cubic perovskite SrZrO₃
functional: DFT-PBE
formation enthalpy: -3.26 eV atom⁻¹
measured: SrZrO3 (Pnma): formation enthalpy -1767.3 kJ/mol (298 K)

Ir3PdGeSi3 (space group Pm)
functional: DFT-r2SCAN
remark: doubtful: it includes the strain energy of another functional's geometry
formation enthalpy: -0.63 eV atom⁻¹

Cr1 Hf1 N3 Zr1 (space group #107)
functional: MACE-MPA-0 (machine-learned potential)
formation enthalpy: -1.32 eV atom⁻¹

Hf1 O8 Si2 Sn1 (space group #47)
functional: r2SCAN+rVV10
remark: doubtful: it includes the strain energy of another functional's geometry
formation enthalpy: -2.82 eV atom⁻¹